Calculated properties

| Crystal | Case | Theory | Remark | Initial-state O 1s binding-energy shift (relative to its element's mean in the defect-free film) [eV] | Initial-state O 1s binding-energy shift (relative to the same atom without the defect) [eV] |
|---|---|---|---|---|---|
| a-InGaZnO4 at a low density of 5.24 g/cm³ | O atom (bonded to 1 In and 3 Ga; to 3 Ga without the defect; 2.66 Å from the defect) at interstitial H (charge -1; as H on metal; nearest metals Ga at 1.5 Å, Zn at 2.7 Å, Ga at 2.8 Å, Ga at 3.0 Å and In at 3.0 Å) | r²SCAN | not checked against measurements; a learned potential made the glass; usually not the lowest form at this charge; without the cell's charged background, about 0.2 eV higher per unit of positive charge; with the core hole its sign may differ | 0.20 | -0.05 |